First-principles data

rev-vdW-DF2 predicts that SiH<sub>3</sub>N(C(CH<sub>3</sub>)(NCH<sub>3</sub>))(CH<sub>3</sub>) adsorbed at the (10-15) facet of Ru has a shortest bond from adsorbate N to surface Ru of 2.09 Å, a shortest bond from adsorbate C to surface Ru of 2.12 Å, a shortest bond from adsorbate Si to surface Ru of 2.38 Å, a shortest bond from adsorbate H to surface Ru of 1.69 Å, a longest C-N bond length within the adsorbate of 1.48 Å and a C-C bond length within the adsorbate of 1.51 Å.